Computed values

Within DFT (r2SCAN), X2-Sc2SiO5 in C2/c is found to have a degree of elongation of the equilibrium particle shape of 1.24, an equilibrium crystal shape (ECS) flatness of 1.05, a fraction of the Wulff shape covered by the predominant {hkl} family of 24 %, an average surface energy of the equilibrium crystal shape of 1.19 J m-2, a formation energy E_f of 5 nm NPs of -3.442 eV atom⁻¹ and a Wulff shape sphericity Ψ of 0.92.
Within r²SCANh, Ag16Cd8Si7CS32 in Cm is found to have a cell volume per atom of 21.9 A^3/atom.
Within DFT (r2SCAN), GeMoSc in Pnma is found to have a degree of elongation of the equilibrium particle shape of 1.02, an equilibrium crystal shape (ECS) flatness of 1.14, a fraction of the Wulff shape covered by the predominant {hkl} family of 27 %, an average surface energy of the equilibrium crystal shape of 1.90 J m-2, a formation energy E_f of 5 nm NPs of -0.347 eV atom⁻¹ and a Wulff shape sphericity Ψ of 0.94.
Within DFT (r2SCAN), Zr2Cd3In3 in Pmmm is found to have a cell volume per atom of 21.4 A^3/atom.
Within DFT (r2SCAN), B5Ir3W2 in P-6m2 is found to have a total magnetic moment per atom of 0.00 μ_B/atom.
Within DFT (r2SCAN), the (211) surface of Nb3In in Pm-3n is found to have a work function Φ of 4.01 eV.
BSi16Zr20 in P1 (nonmagnetic calculation) was studied in DFT (r2SCAN), where its calculated band gap equals 0.00 eV.
Within r²SCAN+rVV10, Cu2GaPd in P4/mmm is found to have a bulk modulus B of 168 GPa.
The (001) facet of SbPS4 (antimony thiophosphate) in P-1 (terminated at a different atomic plane) was studied in r²SCAN+rVV10, where its surface energy per unit area equals 0.12 J m-2.
PbMg7(CO3)8 in R-3 (no spin) was studied in r²SCAN+U, where its cell volume per atom equals 9.9 A^3/atom.
BiLu31O64 in Cm was studied in DFT (r2SCAN), where its formation energy per atom equals -3.12 eV atom⁻¹.
Within r²SCAN+rVV10, against HSE06's band edges, boron on a lattice site in rhombohedral C60 polymer (carbon) is found to have a deepest defect transition level, from the nearer of the VBM and CBM of 0.34 eV, an acceptor transition level relative to the valence band maximum of 0.98 eV, a classical capture barrier height in the configuration coordinate diagram of 2.35 eV and a photon energy at the acceptor emission maximum of 0.89 eV.